* SnSi3Ge4 in P-43m: PET-OMAD-S (machine-learned potential) volume 23 Å³ per atom